Computed values

Formula; Symmetry; Case; Functional; Remark; Result
substitutional Ru at a site 2.1 Å below the Mo(110) surface; -; -; BEEF-vdW on rescaled rev-vdW-DF2 geometries; the same calculation in rev-vdW-DF2 missed its lab check on pure metals; "formation energy of substitutional Ru on the Mo site (referenced to the elemental solids) 0.62 eV; ΔE_seg (this site minus the equivalent site at 4.4 Å depth) 0.04 eV"
the aqueous oxidation of the Si-Si bond of Si(GeH3)(SiH3)(OH)-SiH3 (a cluster model of SiGe) by HO2⁻; -; 3 further explicit waters, etchant at 1 mol/L, multistep oxidation; PBE0-D3(BJ)/SMD//B3LYP-D4; this method missed its lab check; "Gibbs free energy barrier at 25 °C (largest rise from the reactants or any preceding minimum) 43.9 kJ mol⁻¹; log10 of the per-bond transition state theory rate in s⁻¹ at 25 °C in 1 M etchant 5.1"
fluorine adatom on silicon-precovered rhodium (111) (15.9 × 10¹⁴ Si atoms/cm²); -; slab area 1.01 × 10⁻¹⁴ cm² per cell; optB88-vdW//rev-vdW-DF2; the same calculation in rev-vdW-DF2 missed its lab check on clean surfaces; "binding energy to the surface (negative if bound) -4.69 eV; adsorption energy difference from the bare surface (positive if weaker) -0.95 eV"
hydroxylated α-cristobalite SiO2(101) (single silanols, 4.9 OH/nm²); -; "C atom (in C3H7ClSi; bonded to 2 H, C and Si) of the adsorbed product of the step O-Si(nPr)Cl2* + H → O-Si(nPr)Cl* + HCl (earlier: Si(nPr)Cl3 binds at O-H and loses Cl as HCl), adsorbed at an areal density of 0.61/nm²"; r2SCAN on r2SCAN+rVV10 geometries; the product may have lower forms; "C Bader charge (ground state) -0.71 e; Bader charge on C in the core-hole state, including the charge of the hole -1.38 e; Bader electrons gained by the adsorbate upon core-hole creation (overestimates the charge transfer) 0.10"
gas-phase dissociative electron attachment e⁻ + IrMeCl2 → IrMeCl + Cl⁻; -; -; r2SCAN-D4//ωB97X-D3(BJ); "not checked against measurements; a ground state's spin is unsure"; thermochemical threshold Eth(0 K) 0.35 eV
the reaction cyclo[CHCHCHCHCHCHCHCH]* → CHCHCHCHCHCHCHCH* on Cu(111); -; -; r2SCAN+rVV10//rev-vdW-DF2; not checked against measurements; reaction energy with each species adsorbed separately 0.98 eV
Hf2Pd2In; P4/mbm, tetragonal; after r2SCAN structural relaxation; HSE; -; "ballistic conductance per unit area across the (001) plane 0.706 ×10¹⁵ S/m²; ballistic conductance per unit area across the (100) plane 0.275 ×10¹⁵ S/m²; ballistic conductance per unit area across the (110) plane 0.254 ×10¹⁵ S/m²; ballistic conductance per unit area across the (101) plane 0.654 ×10¹⁵ S/m²; ballistic conductance per unit area across the (111) plane 0.617 ×10¹⁵ S/m²"
AlN(0001), with OH on three in four of the top Al atoms and H2O on the rest; -; etch step *Al + *OH + HF(g) + H2O(g) → *Al-F + H2O(g) + H2O(g) (HF turning OH into H2O, with H2O as the proton's relay), 1.00 nm² cell; r2SCAN+rVV10; "not checked against measurements; other bonds change too; the polar slab has an unscreened field; the surface is metastable, as it has a lower form"; "reaction energy from separated reactants to separated products -0.42 eV; ΔE_rxn from isolated reactants to adsorbed products (before desorption) -1.84 eV; product desorption energy (total for both gas molecules) 1.42 eV"